compound & symmetry & case & functional & remark & mean electron effective mass [m_e] \\
\hline
RbLiTeBr4Cl2 & C2 & - & LDA & - & 1.21 \\
Li3AgY4Se8 & P-3m1, trigonal & - & PBEsol & - & 0.42 \\
C8H9BrN2O3 & P-1 & - & HSE06+D3 & doubtful & 4.06 \\
rubidium lithium molybdate (RbLiMoO4) & P63, hexagonal & - & r2SCAN & doubtful & 4.92 \\
AgGaSe2O8 & C2/m, monoclinic & under uniaxial strain of +2.4% in the [001] direction & HSE06 & - & 0.43 \\
C16H11N3 & P-1 & at 3 GPa & LDA & - & 3.99 \\
SnSe & P21/m & -3% uniaxial strain along [100], other dimensions held & rVV10 & doubtful: the gap is so narrow that the bands may be inverted & 0.20 \\
Pb2CaB6O12 & R-3, rhombohedral & -2.25% biaxial strain in (0001), no Poisson relaxation & rev-vdW-DF2 & - & 2.02 \\
Sn4Se3Te & - & two-dimensional structure, biaxially strained in plane by +0.75% & HSE06 & doubtful & 0.16 \\
PbTiAs2O8 & C2/m, monoclinic & - & r2SCAN & - & 1.27 \\
IrNTe & P21/c & - & revTPSS & - & 0.67 \\
BaZr4O9 & Pmmn, orthorhombic & at the lattice parameters of BaTi4O9 & PBEsol & - & 1.08 \\
C4H4N8 & P21/c & at 6 GPa & TASK & - & 1.31 \\
K3Li2Nb5O15 & P4/mbm, tetragonal & +3% biaxial strain in (110), no Poisson relaxation & PBEsol & - & 0.50 \\
NaB6C & Amm2, orthorhombic & +1% equibiaxial strain in (001) & r2SCAN & - & 0.35 \\
Na2CaGe & Fm-3m, cubic & - & r2SCAN & - & 0.29 \\
MgZn3Se2Te2 & Pmm2 & - & PBEsol & - & 0.10 \\
naphthalene (C10H8) & - & - & HSE06+D3 & - & 3.64 \\
Ta2MoO8 & Cmm2 & +0.8% biaxial strain in the (100) plane & PBEsol & doubtful & 3.21 \\
C6H4BrNO3 & P21/c & at 3 GPa & HSE06+D3 & - & 1.59 \\
Gd2WO6 & I-42m, tetragonal & - & MVS & - & 2.63 \\
Hg3Be5S7Se & P3m1, trigonal & - & PBEsol & - & 0.18 \\
rhombohedral Lu6MoO12 & R-3 & -2% uniaxial strain along [0001] & PBEsol & doubtful & 3.81 \\
C14H14N4O4 & P-1, triclinic & pressurized to 2 GPa & GLLB-SC & doubtful & 2.76 \\
C6Al2Cl10N2Te4 & P-1 & - & LDA & doubtful & 1.33 \\
Na2LaScTe4 & P2/m, monoclinic & - & PBEsol & doubtful & 0.55 \\
MgAu2SiS4 & I-42m, tetragonal & - & r2SCAN & - & 0.17 \\
Fe2P2O7 & P21/c & - & SCAN & doubtful & 8.08 \\
C6Cl4O2 & P21/c & +1.5% biaxial strain in the (001) plane, other dimensions held & GAM & doubtful & 5.38 \\
W2Mo2SSe7 & P3m1, trigonal & +1% equibiaxial strain in (0001) & PBEsol & - & 0.65 \\
silver aluminum diselenide (AgAlSe2) & Pna21, orthorhombic & - & PBEsol & - & 0.12 \\
carbon diselenide (CSe2) & Pbcn, orthorhombic & pressurized to 6 GPa & rVV10 & - & 0.56 \\